When an In atom (bonded to 5 O at 2.09 to 2.23 Å) in amorphous InGaZnO_x (In/Ga/Zn molar ratio 2/1/1) (defect-free, melt-quenched sample 7) is calculated with LAK on r2SCAN geometries (remark: such values missed their lab check, which had only other elements; a learned potential made the glass), the quadrupole coupling C_Q of ¹¹⁵In is 176 MHz. When the gas-phase reaction Hf(OEt)4 + HF → HfF(OEt)3 + EtOH is calculated with ωB97M(2)//PBE0-D3(BJ) (remark: not checked against measurements), the reaction enthalpy at 298 K is -44.2 kJ/mol. When the etch step (*Ge)2(*GeH)GeF + HCl(g) → (*Ge)(*GeH)GeClF + *GeH (HCl breaking the Ge-Ge back bond) on Ge(100)-(2×1), with one H on each dimer atom (1.28 nm² cell) is calculated with HSE06-D3(BJ)//r2SCAN+rVV10 with a ωB97M-V cluster correction (remark: not checked against measurements), the adsorption energy before reaction (negative if bound) is -0.41 eV and the reaction energy (from the separated reactants to the product) is -0.10 eV. We ran ωB97M-V/C-PCM//B3LYP-D4 on the aqueous reaction HF + SiH(OH)2(OSiH3) → SiH3(OH) + SiHF(OH)2 (undissociated molecules at 1 mol/L in pure water, no explicit solvent) (remark: checked against only a few measurements) and found that its Gibbs energy of reaction at 25 °C is -28.3 kJ/mol. We ran PBE0-D3(BJ)//ωB97X-D3(BJ) on the gas-phase dissociation SiMe3 → SiMe2 + CH3 (remark: not checked against measurements) and found that its bond dissociation energy at 0 K is 2.83 eV. We ran r2SCAN+rVV10 on dichlorobis(cyclopentadienyl)hafnium adsorbed on a full inhibitor layer of aniline (bound by aniline → C6H6N* + ½ H2; 5.4 per nm²) on bare Cu(111) (1.48 nm² cell) and found that its shortest distance from the molecule's Cl to an inhibitor's H is 2.90 Å, its height of the precursor's Hf above the undisturbed layer's top heavy atom is 4.2 Å and its net Bader charge of the adsorbed molecule is 0.00 e. When the surface dissociation step NHNH(ad) → 2 NH(ad) on molybdenum(110) is calculated with harmonic transition-state theory on RPBE//rev-vdW-DF2, the log10 of the forward rate constant in s⁻¹ (200 °C) is 11.4, the log10 of the forward rate constant in s⁻¹ (300 °C) is 11.8, the log10 of the forward rate constant in s⁻¹ (400 °C) is 12.1, the log10 of the backward rate constant in s⁻¹ (300 °C, per site at unit coverages) is -10.2 and the log10 of the reaction probability per collision from the gas (300 °C) is 0.0. We ran HSE06 on P on O's site in alpha-Al2O3 (R-3c) (with the pure elements as reservoirs) (remark: not checked against measurements) and found that its formation energy with Fermi level in mid gap is 10.86 eV, its most stable charge with Fermi level in mid gap is 0.00 e, its formation energy with Fermi level at valence band top (charge +5) is -5.00 eV, its formation energy with Fermi level at valence band top (charge +4) is -2.77 eV, its formation energy with Fermi level at valence band top (charge +3) is 0.15 eV and its formation energy with Fermi level at valence band top (charge +1) is 7.22 eV. We ran r2SCAN+rVV10//rev-vdW-DF2 on the reaction RuO(dmbd)* → RuO* + dmbd* on Ru(0001) (dmbd: 2,3-dimethylbutadiene) (remark: the same calculation in rev-vdW-DF2 missed its lab check; the barrier may be too low, as DFT didn't follow the whole path; DFT didn't follow the whole path; an earlier saddle may be higher) and found that its activation barrier from the adsorbed reactant is 0.79 eV. When the aqueous silicon oxynitride etch step in which water breaks the Si-O bond of the model cluster Si(NH2)3-OSiH3 with the help of H3PO4 (3 additional explicit water molecules, 1 M etchant, associative mechanism) is calculated with ωB97M-V/SMD//B3LYP-D4 (remark: this method missed its lab check; probably overstates the barrier, as another protonated group would leave first), the Gibbs energy barrier at 25 °C (largest rise from the reactants or any minimum reached first, even off the path) is 100.2 kJ/mol and the log10 of the Eyring rate per bond in s⁻¹ (25 °C, 1 mol/L of etchant) is -4.8. When the aqueous cleavage of the Si-H bond of Si(OSiH3)(SiH3)2-H (a cluster model of silicon's native oxide) by F⁻ (3 further explicit waters, etchant at 1 mol/L, associative path) is calculated with r2SCAN-D4/SMD//B3LYP-D4 (remark: this method missed its lab check), the Gibbs energy barrier at 25 °C (largest rise from the reactants or any minimum reached first) is 70.0 kJ/mol and the log10 of the Eyring rate per bond in s⁻¹ (25 °C, 1 mol/L of etchant) is 0.5. We ran HSE06 on polar orthorhombic (Pca21) ZrO2 with La on 3.12% of the cation sites and Nb on 3.12% of the cation sites (zero pressure, one Zr30LaNbO64 SQS) (remark: not checked against measurements) and found that its mean optical permittivity is 4.71. When one Ag atom on a free-standing 1H-WSe2 monolayer with a top-bottom Se vacancy pair at the closest possible separation is calculated with r2SCAN+rVV10 (remark: not checked against measurements), the barrier to pass through the sheet from where it lands is 3.20 eV. When an inhibitor layer of butylphosphonic acid (bound by BuPO3H2 + OH* → PC4H10O3* + H2O) on OH-terminated amorphous SiO2 (4.1 OH nm⁻²) (cell footprint 1.45 nm²) is calculated with ωB97M-V//r2SCAN+rVV10 (remark: r2SCAN+rVV10 missed its lab check on layers' densities and losses; one patch of a glass that a learned potential made; the reference surface relaxed to a lower form; the slab has a lower form), the saturation coverage (until sites run out or further molecules gain over 0.6 eV less than the first) is 3.4 molecules per nm². We ran r2SCAN ΔSCF on r2SCAN+rVV10 geometries on a surface Ti atom (bonded to 5 N, and to F of the adsorbate; level with the adsorbate-free surface's top heavy atom; Ti-N 2.08 to 2.18 Å, Ti-adsorbate F 2.07 Å; one of 2 alike) beside intact adsorbed WF6 on pristine TiN (100) facet (0.86 nm⁻² coverage) (remark: its lab check passed, but had no case like this; its calibration, in a metal, may not carry over) and found that its core-level Ti 2p3/2 binding energy (from the Fermi level, calibrated to one measured line) is 454.85 eV. When the parallel HfS2 (top)/GaS (bottom) heterobilayer switched from AbbA BcA to AbbA CaB stacking by interlayer sliding (sites labeled bottom to top, uppercase for anions and lowercase for cations, strained to the same lattice parameter) is calculated with LDA (remark: not checked against measurements; the LDA lacks long-range dispersion), the interlayer binding energy (in AbbA BcA stacking) is 10.56 meV/Å².